{"compound": "tetragonal cadmium tin phosphide", "space_group": "No. 115", "system": "temperature: 300, grain: 20", "method": "Boltzmann equation in PET-MAD, on a structure that the potential relaxed and DFT didn't", "mean LTC in 20 nm grains at room temperature from Boltzmann transport calculations using a machine-learned force field [W m⁻¹ K⁻¹]": 3.44}
{"compound": "orthorhombic Hf2TaO2N3", "space_group": "No. 63", "system": "temperature: 300, grain: 20", "method": "Boltzmann equation in PET-MAD, on a structure that the potential relaxed and DFT didn't", "mean LTC in 20 nm grains at room temperature from Boltzmann transport calculations using a machine-learned force field [W m⁻¹ K⁻¹]": 4.39}
{"compound": "tetragonal hafnium oxide", "space_group": "No. 136", "system": "temperature: 300, grain: 20", "method": "Boltzmann equation in PET-MAD, on a structure that the potential relaxed and DFT didn't", "mean LTC in 20 nm grains at room temperature from Boltzmann transport calculations using a machine-learned force field [W m⁻¹ K⁻¹]": 9.03}
{"compound": "monoclinic scandium gallium oxide (ScGaO3)", "space_group": "No. 12", "system": "temperature: 300, grain: 20", "method": "Boltzmann equation in PET-MAD, on a structure that the potential relaxed and DFT didn't", "mean LTC in 20 nm grains at room temperature from Boltzmann transport calculations using a machine-learned force field [W m⁻¹ K⁻¹]": 6.98}
{"compound": "trigonal lutetium oxysulfide", "space_group": "No. 164", "system": "temperature: 300, grain: 20", "method": "Boltzmann equation in PET-MAD, on a structure that the potential relaxed and DFT didn't", "mean LTC in 20 nm grains at room temperature from Boltzmann transport calculations using a machine-learned force field [W m⁻¹ K⁻¹]": 4.47}
{"compound": "rhombohedral Li2GeTeO6", "space_group": "No. 146", "system": "temperature: 300, grain: 20", "method": "Boltzmann equation in PET-MAD, on a structure that the potential relaxed and DFT didn't", "mean LTC in 20 nm grains at room temperature from Boltzmann transport calculations using a machine-learned force field [W m⁻¹ K⁻¹]": 5.33}
{"compound": "chalcopyrite zinc germanium nitride", "system": "temperature: 300, grain: 20", "method": "Boltzmann equation in PET-MAD, on a structure that the potential relaxed and DFT didn't", "mean LTC in 20 nm grains at room temperature from Boltzmann transport calculations using a machine-learned force field [W m⁻¹ K⁻¹]": 8.63}
{"compound": "cubic magnesium nickel oxide (Mg3NiO4)", "space_group": "No. 221", "system": "temperature: 300, grain: 20", "method": "Boltzmann equation in PET-OMat, on a structure that the potential relaxed and DFT didn't", "mean LTC in 20 nm grains at room temperature from Boltzmann transport calculations using a machine-learned force field [W m⁻¹ K⁻¹]": 8.55}
{"compound": "B3 beryllium sulfide", "system": "temperature: 300, grain: 20", "method": "Boltzmann equation in PET-MAD, on a structure that the potential relaxed and DFT didn't", "mean LTC in 20 nm grains at room temperature from Boltzmann transport calculations using a machine-learned force field [W m⁻¹ K⁻¹]": 21.81}
{"compound": "bixbyite alumina", "system": "temperature: 300, grain: 20", "method": "Boltzmann equation in PET-MAD, on a structure that the potential relaxed and DFT didn't", "mean LTC in 20 nm grains at room temperature from Boltzmann transport calculations using a machine-learned force field [W m⁻¹ K⁻¹]": 6.90}
{"compound": "MgF2", "space_group": "P42/mnm", "system": "temperature: 300, grain: 20", "method": "Boltzmann equation in PET-MAD, on a structure that the potential relaxed and DFT didn't", "mean LTC in 20 nm grains at room temperature from Boltzmann transport calculations using a machine-learned force field [W m⁻¹ K⁻¹]": 11.98}
{"compound": "NiSiO3", "space_group": "R-3", "system": "temperature: 300, grain: 20", "method": "Boltzmann equation in PET-OMat, on a structure that the potential relaxed and DFT didn't", "mean LTC in 20 nm grains at room temperature from Boltzmann transport calculations using a machine-learned force field [W m⁻¹ K⁻¹]": 6.78}
{"compound": "rhombohedral YAl(BO3)2", "space_group": "No. 148", "system": "temperature: 300, grain: 20", "method": "Boltzmann equation in PET-MAD, on a structure that the potential relaxed and DFT didn't", "mean LTC in 20 nm grains at room temperature from Boltzmann transport calculations using a machine-learned force field [W m⁻¹ K⁻¹]": 4.30}
{"compound": "cubic aluminum nitride", "space_group": "No. 216", "system": "temperature: 300, grain: 20", "method": "Boltzmann equation in PET-MAD, on a structure that the potential relaxed and DFT didn't", "mean LTC in 20 nm grains at room temperature from Boltzmann transport calculations using a machine-learned force field [W m⁻¹ K⁻¹]": 39.79}
{"compound": "rhombohedral scandium aluminum titanium oxide (ScAl2TiO6)", "space_group": "No. 146", "system": "temperature: 300, grain: 20", "method": "Boltzmann equation in PET-MAD, on a structure that the potential relaxed and DFT didn't", "mean LTC in 20 nm grains at room temperature from Boltzmann transport calculations using a machine-learned force field [W m⁻¹ K⁻¹]": 4.79}